Compound  System  Functional  Remark  Vertical emission energy if radiative (electron capture at charge -1) [eV]  Vertical photoionization energy (electron release from charge -2) [eV]
baddeleyite-type hafnium oxide  complex formed by lanthanum replacing hafnium and interstitial hydrogen (La_Hf–H_i), spin state with total moment 1 μB for defect charge -1 and 0 μB for defect charge -2, metastable form of the defect at charge -1  DD-r²SCAN  one charge is never the lowest (negative U); such values missed their lab check  1.46  5.25